formula  space group  case  experiment  functional  remark  result
cadmium(II) telluride (CdTe)  R3̄m  -  CdTe (β, F-43m): band gap = 1.44 eV (300 K)  LDA  -  theoretical direct band gap 0.714 eV
PdTeO₃  P2₁/m  -  -  r2SCAN  -  average electron effective mass 0.64 m0
PtCo₄Pd  P3m1  -  -  PET-OMat-S (machine-learned potential)  without LO-TO splitting  ω_max(Γ) 281 cm^-1
TlInO2  Ima2  -  -  r2SCAN  -  ΔEf -1.31 eV atom⁻¹
KIrS2  P-3m1  -  -  PBEsol  without LO-TO splitting  ω_max(Γ) 345 cm^-1
CsTl2TaSe4  I-42m  -  -  r2SCAN  -  elastic constant C13 6.24 GPa; elastic constant C33 30.55 GPa; elastic constant C44 2.84 GPa; ν_VRH 0.346; polycrystalline longitudinal elastic wave velocity vl 2.085 km s⁻¹; transverse wave speed cT in a polycrystalline solid 1.012 km s⁻¹
Mg2SiO4  P-3m1  -2.25% uniaxial strain along [1-100], other dimensions held  unstrained Mg2SiO4 (forsterite, Pnma): band gap = 8.7 eV (300 K, normal-incidence specular reflectance)  HSE12s  -  theoretical bandgap 7.23 eV
ZrPd₇  Fm3̄m  3 GPa  -  SevenNet-l3i5 (machine-learned potential)  -  polycrystalline shear modulus in the Voigt-Reuss-Hill approximation 60.12 GPa; VRH-averaged elastic modulus E 163.9 GPa; elastic constant C11 243.9 GPa; elastic constant C12 176.6 GPa; elastic constant C44 88.65 GPa; ν_VRH 0.363